CeVO3 [P21/c] was studied in r2SCAN+U, where its valence band edge splitting ΔE_v between spin channels equals 0.60 eV and its E_CBM(opposite spin) − E_CBM equals 0.03 eV.
Within r2SCAN+rVV10, UBr2F [R3m] is found to have a valence band edge splitting ΔE_v between spin channels of 3.01 eV and an E_CBM(opposite spin) − E_CBM of 0.71 eV.
NaLiPuCl5 [C2/c] was studied in r2SCAN+U, where its valence band edge splitting ΔE_v between spin channels equals 1.85 eV and its E_CBM(opposite spin) − E_CBM equals 1.64 eV.
Within r2SCAN+rVV10, C8H12Cl6N4O2Re [P21/c] is found to have a valence band edge splitting ΔE_v between spin channels of 1.25 eV and an E_CBM(opposite spin) − E_CBM of 0.03 eV.